decomposition of the AlF adsorbate to Al and F adatoms on molybdenum (110) | harmonic transition-state theory on rev-vdW-DF2 (remark: this method missed its lab check on barriers) | log10 of the forward rate constant in s⁻¹ at 200 °C 0.5 | log10 of the forward rate constant in s⁻¹ at 300 °C 2.6 | log10 of the forward rate constant in s⁻¹ at 400 °C 4.1 | log10 of the backward rate constant in site⁻¹ s⁻¹ at 300 °C and unit coverages 9.0 | log10 of the reaction probability per gas-surface collision at 300 °C 0.0
the reaction cyclo[CH2CH2CHCHCH]* → CpH* + H* on Al-terminated Al3Ti(110) | harmonic transition-state theory on rev-vdW-DF2 (remark: this method missed its lab check on barriers) | log10 of the forward rate constant in s⁻¹ at 200 °C 4.4 | log10 of the forward rate constant in s⁻¹ at 300 °C 5.9 | log10 of the forward rate constant in s⁻¹ at 400 °C 7.0 | log10 of the backward rate constant in site⁻¹ s⁻¹ at 300 °C and unit coverages 8.2
SiHCl₃* → SiHCl₂* + Cl* step on the Si-terminated PtSi(011) slab (axes b < a < c) | harmonic transition-state theory on r2SCAN+rVV10//rev-vdW-DF2 (remark: the same calculation in rev-vdW-DF2 missed its lab check on barriers; the saddle is mainly another motion than the bond's breaking) | log10 of the forward rate constant in s⁻¹ at 200 °C 7.1 | log10 of the forward rate constant in s⁻¹ at 300 °C 8.0 | log10 of the forward rate constant in s⁻¹ at 400 °C 8.7 | log10 of the backward rate constant in site⁻¹ s⁻¹ at 300 °C and unit coverages -6.0 | log10 of the reaction probability per gas-surface collision at 300 °C -4.6
surface reaction TiF₄(ads) + H(ads) → TiF₃(ads) + HF(ads) on N/Ti-terminated TiN(100) | harmonic transition-state theory on r2SCAN+rVV10//rev-vdW-DF2 (remark: the same calculation in rev-vdW-DF2 missed its lab check on barriers; freeing the products takes more than this barrier; a reactant or product has no intact minimum) | log10 of the forward rate constant in s⁻¹ at 200 °C, per site at unit coverages -14.3 | log10 of the forward rate constant in s⁻¹ at 300 °C, per site at unit coverages -9.4 | log10 of the forward rate constant in s⁻¹ at 400 °C, per site at unit coverages -6.0
elementary step *Mo(N(CH₃)₂)3 → *Mo(N(CH₃)₂)2 + *N(CH₃)₂ over the Si-terminated Mo₃Si (110) facet | harmonic transition-state theory on r2SCAN+rVV10//rev-vdW-DF2 (remark: the same calculation in rev-vdW-DF2 missed its lab check on barriers) | log10 of the forward rate constant in s⁻¹ at 200 °C 9.8 | log10 of the forward rate constant in s⁻¹ at 300 °C 10.5 | log10 of the forward rate constant in s⁻¹ at 400 °C 10.9 | log10 of the backward rate constant in site⁻¹ s⁻¹ at 300 °C and unit coverages 5.7
reaction Ir(Me-amd)(CO)2* → Ir(Me-amd)(CO)* + CO* on Al/Ir-terminated IrAl(110), Me-amd: N,N'-dimethylacetamidinate | harmonic transition-state theory on rev-vdW-DF2 (remark: this method missed its lab check on barriers) | log10 of the forward rate constant in s⁻¹ at 200 °C 9.9 | log10 of the forward rate constant in s⁻¹ at 300 °C 10.6 | log10 of the forward rate constant in s⁻¹ at 400 °C 11.1 | log10 of the backward rate constant in site⁻¹ s⁻¹ at 300 °C and unit coverages 3.3 | log10 of the reaction probability per gas-surface collision at 300 °C 0.0
reaction H2* → 2 H* on Mo/Si-terminated tetragonal MoSi2(110) | harmonic transition-state theory on optB88-vdW//rev-vdW-DF2 (remark: the same calculation in rev-vdW-DF2 missed its lab check on barriers) | log10 of the forward rate constant in s⁻¹ at 200 °C 10.4 | log10 of the forward rate constant in s⁻¹ at 300 °C 10.8 | log10 of the forward rate constant in s⁻¹ at 400 °C 11.2 | log10 of the backward rate constant in site⁻¹ s⁻¹ at 300 °C and unit coverages 10.7 | log10 of the reaction probability per gas-surface collision at 300 °C -0.1
IrCl(CO)* → IrCl* + CO* reaction on silicon-terminated IrSi(011) (axes b < a < c) | harmonic transition-state theory on rev-vdW-DF2 (remark: this method missed its lab check on barriers) | log10 of the forward rate constant in s⁻¹ at 200 °C 1.0 | log10 of the forward rate constant in s⁻¹ at 300 °C 3.1 | log10 of the forward rate constant in s⁻¹ at 400 °C 4.5 | log10 of the backward rate constant in site⁻¹ s⁻¹ at 300 °C and unit coverages 8.5
the reaction Hhfac* → hfac* + H* on Ru(0001), Hhfac: hexafluoroacetylacetone (enol), hfac: hexafluoroacetylacetonate | harmonic transition-state theory on rev-vdW-DF2 (remark: this method missed its lab check on barriers) | log10 of the forward rate constant in s⁻¹ at 200 °C 7.0 | log10 of the forward rate constant in s⁻¹ at 300 °C 8.1 | log10 of the forward rate constant in s⁻¹ at 400 °C 8.8 | log10 of the backward rate constant in site⁻¹ s⁻¹ at 300 °C and unit coverages 2.8 | log10 of the reaction probability per gas-surface collision at 300 °C 0.0
reaction CN* → C* + N* on Ir(111) precovered with 7.8 CH per nm², lateral cell area: 1.03 nm² | harmonic transition-state theory on rev-vdW-DF2 (remark: this method missed its lab check on clean surfaces' barriers; the barrier may be too high, as the path starts above the reactants' lowest state) | log10 of the forward rate constant in s⁻¹ at 200 °C -19.4 | log10 of the forward rate constant in s⁻¹ at 300 °C -13.9 | log10 of the forward rate constant in s⁻¹ at 400 °C -10.1 | log10 of the backward rate constant in site⁻¹ s⁻¹ at 300 °C and unit coverages -2.7
elementary step N₂H₄* + F* → NH₂NH* + HF* on Rh(111) | harmonic transition-state theory on optB88-vdW//rev-vdW-DF2 (remark: the same calculation in rev-vdW-DF2 missed its lab check on barriers; a lower minimum lies just before the saddle) | log10 of the forward rate constant in s⁻¹ at 200 °C, per site at unit coverages 12.9 | log10 of the forward rate constant in s⁻¹ at 300 °C, per site at unit coverages 12.9 | log10 of the forward rate constant in s⁻¹ at 400 °C, per site at unit coverages 12.9
SiH₃SiH* dissociation to SiH₃* + SiH* on Mo₅Si₃(110)-Si | harmonic transition-state theory on rev-vdW-DF2 (remark: this method missed its lab check on barriers; the saddle is mainly another motion than the bond's breaking) | log10 of the forward rate constant in s⁻¹ at 200 °C 8.3 | log10 of the forward rate constant in s⁻¹ at 300 °C 9.2 | log10 of the forward rate constant in s⁻¹ at 400 °C 9.7 | log10 of the backward rate constant in site⁻¹ s⁻¹ at 300 °C and unit coverages 3.7
reaction H2* → 2 H* on Ni/Si-terminated NiSi(111) precovered with 10.4 Si per nm², lateral cell area: 1.16 nm² | harmonic transition-state theory on r2SCAN+rVV10//rev-vdW-DF2 (remark: the same calculation in rev-vdW-DF2 missed its lab check on clean surfaces' barriers) | log10 of the forward rate constant in s⁻¹ at 200 °C 7.9 | log10 of the forward rate constant in s⁻¹ at 300 °C 8.2 | log10 of the forward rate constant in s⁻¹ at 400 °C 8.4 | log10 of the backward rate constant in site⁻¹ s⁻¹ at 300 °C and unit coverages -3.3 | log10 of the reaction probability per gas-surface collision at 300 °C -3.4
CCHCHC* → CHCHC* + C* reaction on aluminum-terminated θ-CuAl₂(001) | harmonic transition-state theory on r2SCAN+rVV10//rev-vdW-DF2 (remark: the same calculation in rev-vdW-DF2 missed its lab check on barriers) | log10 of the forward rate constant in s⁻¹ at 200 °C -0.2 | log10 of the forward rate constant in s⁻¹ at 300 °C 2.1 | log10 of the forward rate constant in s⁻¹ at 400 °C 3.8 | log10 of the backward rate constant in site⁻¹ s⁻¹ at 300 °C and unit coverages 4.6
the reaction Al(Me-amd)(C2H5)2* → Al(Me-amd)(C2H5)* + C2H5* on Al-terminated RuAl(100), Me-amd: N,N'-dimethylacetamidinate | harmonic transition-state theory on rev-vdW-DF2 (remark: this method missed its lab check on barriers) | log10 of the forward rate constant in s⁻¹ at 200 °C 5.3 | log10 of the forward rate constant in s⁻¹ at 300 °C 6.5 | log10 of the forward rate constant in s⁻¹ at 400 °C 7.4 | log10 of the backward rate constant in site⁻¹ s⁻¹ at 300 °C and unit coverages 5.8 | log10 of the reaction probability per gas-surface collision at 300 °C -0.1
CHC(C)NCHC* → CCHNCC* + CH* on Ni(111) | harmonic transition-state theory on r2SCAN+rVV10//rev-vdW-DF2 (remark: the same calculation in rev-vdW-DF2 missed its lab check on barriers) | log10 of the forward rate constant in s⁻¹ at 200 °C 6.0 | log10 of the forward rate constant in s⁻¹ at 300 °C 7.3 | log10 of the forward rate constant in s⁻¹ at 400 °C 8.2 | log10 of the backward rate constant in site⁻¹ s⁻¹ at 300 °C and unit coverages 4.7
reaction Ru(acac)2* + H* → Ru(acac)* + Hacac* on Ru/Si-terminated CsCl-type RuSi(110), Hacac: acetylacetone (enol), acac: acetylacetonate | harmonic transition-state theory on r2SCAN+rVV10//rev-vdW-DF2 (remark: the same calculation in rev-vdW-DF2 missed its lab check on barriers; the surface itself rearranges; the barrier may be too low, as DFT didn't follow the whole path; DFT didn't follow the whole path) | log10 of the forward rate constant in s⁻¹ at 200 °C, per site at unit coverages -1.1 | log10 of the forward rate constant in s⁻¹ at 300 °C, per site at unit coverages 1.5 | log10 of the forward rate constant in s⁻¹ at 400 °C, per site at unit coverages 3.3 | log10 of the backward rate constant in site⁻¹ s⁻¹ at 300 °C and unit coverages 9.0
reaction Co(tmeda)(C2H4)Cl* → Co(tmeda)Cl* + C2H4* on Al/Co-terminated CoAl(110), tmeda: tetramethylethylenediamine | harmonic transition-state theory on optB88-vdW//rev-vdW-DF2 (remark: the same calculation in rev-vdW-DF2 missed its lab check on barriers; a pose with a barely broken bond is lower) | log10 of the forward rate constant in s⁻¹ at 200 °C 7.8 | log10 of the forward rate constant in s⁻¹ at 300 °C 8.9 | log10 of the forward rate constant in s⁻¹ at 400 °C 9.7
CH* → C* + H* on Al/Rh-terminated RhAl(110) | harmonic transition-state theory on rev-vdW-DF2 (remark: this method missed its lab check on barriers) | log10 of the forward rate constant in s⁻¹ at 200 °C -0.8 | log10 of the forward rate constant in s⁻¹ at 300 °C 1.6 | log10 of the forward rate constant in s⁻¹ at 400 °C 3.4 | log10 of the backward rate constant in site⁻¹ s⁻¹ at 300 °C and unit coverages 5.7
surface reaction HN(CH₃)₂_ads → N(CH₃)₂_ads + H_ads on single-crystal W(110) | harmonic transition-state theory on RPBE//rev-vdW-DF2 | log10 of the forward rate constant in s⁻¹ at 200 °C 6.2 | log10 of the forward rate constant in s⁻¹ at 300 °C 7.5 | log10 of the forward rate constant in s⁻¹ at 400 °C 8.4 | log10 of the backward rate constant in site⁻¹ s⁻¹ at 300 °C and unit coverages 2.0 | log10 of the reaction probability per gas-surface collision at 300 °C -5.3
the reaction cyclo[CH(SiCl3)CHCHCHCH]* → (Cp)* + SiCl3* on Si-terminated CoSi2(111) | harmonic transition-state theory on RPBE//rev-vdW-DF2 (remark: the reactant is unbound in this method, so this means little) | log10 of the forward rate constant in s⁻¹ at 200 °C -6.8 | log10 of the forward rate constant in s⁻¹ at 300 °C -3.6 | log10 of the forward rate constant in s⁻¹ at 400 °C -1.4
CH₃CH(CH₃)CH₃* formation via Ta(CH₃CH(CH₂)CH₃)Cl₄* + H* → TaCl₄* + CH₃CH(CH₃)CH₃* on the Al₃Ta(110) surface terminated by aluminum | harmonic transition-state theory on rev-vdW-DF2 (remark: this method missed its lab check on barriers; a lower minimum lies just before the saddle) | log10 of the forward rate constant in s⁻¹ at 200 °C, per site at unit coverages 11.8 | log10 of the forward rate constant in s⁻¹ at 300 °C, per site at unit coverages 12.0 | log10 of the forward rate constant in s⁻¹ at 400 °C, per site at unit coverages 12.1
Ti(CH₃)Cl₃* -> Ti(CH₂)Cl₃* + H* on γ-TiAl(110) with Al termination | harmonic transition-state theory on rev-vdW-DF2 (remark: this method missed its lab check on barriers) | log10 of the forward rate constant in s⁻¹ at 200 °C -0.4 | log10 of the forward rate constant in s⁻¹ at 300 °C 2.0 | log10 of the forward rate constant in s⁻¹ at 400 °C 3.6 | log10 of the backward rate constant in site⁻¹ s⁻¹ at 300 °C and unit coverages 1.2 | log10 of the reaction probability per gas-surface collision at 300 °C 0.0
the reaction Mo(NH)I2* → MoNI2* + H* on Mo/N-terminated β-Mo2N(001) | harmonic transition-state theory on r2SCAN+rVV10//rev-vdW-DF2 (remark: the same calculation in rev-vdW-DF2 missed its lab check on barriers; the program warned about an electronic state) | log10 of the forward rate constant in s⁻¹ at 200 °C 1.2 | log10 of the forward rate constant in s⁻¹ at 300 °C 3.3 | log10 of the forward rate constant in s⁻¹ at 400 °C 4.8